## ErCuIn (P-62m)
r2SCAN results
mean net atomic charge of Er from Bader analysis: 1.51 e
mean net atomic charge of Cu from Bader analysis: -1.03 e
mean net atomic charge of In from Bader analysis: -0.48 e